Simulation summary

Task: estimate the ωB97X-D3(BJ) result for the reactant complex of the gas-phase protolysis Ga(CH3)3 + CH3CH(CH3)OH → Ga(CH3CH(CH3)O)(CH3)2 + CH4 (singlet).
Answer: d(H–C) for the bond formed by the reaction 2.78 angstrom and Mayer bond order of the new H–C bond made by the reaction 0.00

Task: estimate the ωB97X-D3(BJ) result for the reactant complex of the gas-phase protolysis Ta(CH3)3Cl2 + HI → Ta(CH3)2Cl2I + CH4 (singlet).
Answer: d(H–C) for the bond formed by the reaction 3.53 angstrom and Mayer bond order of the new H–C bond made by the reaction 0.00

Task: estimate the ωB97X-D3(BJ) result for the first-order saddle point on the gas-phase protolysis pathway from SiH(CH<sub>3</sub>)(NH<sub>2</sub>)<sub>2</sub> + NH<sub>3</sub> to SiH(NH<sub>2</sub>)<sub>3</sub> + CH<sub>4</sub> (singlet pathway).
Answer: interatomic distance R(H-C) of the incipient bond 1.53 angstrom and Mayer bond order between the bond-forming H and C atoms 0.39

Task: estimate the ωB97X-D3(BJ) result for the transition state of the gas-phase protolysis TiH(CH3)Cp2 + H2 → TiH2Cp2 + CH4 (singlet pathway).
Answer: interatomic distance R(H-C) of the incipient bond 1.52 angstrom and Mayer bond order between the bond-forming H and C atoms 0.26

Task: estimate the ωB97X-D3(BJ) result for the gas-phase protolysis Pt(CH2CHCH2)2 + CH3C(O)OH → Pt(CH2CHCH2)(CH3C(O)O) + CH3CHCH2.
Answer: length of the new hydrogen–carbon bond in the second reaction product 1.10 angstrom and Mayer bond order of the new H-C bond in the second product 0.96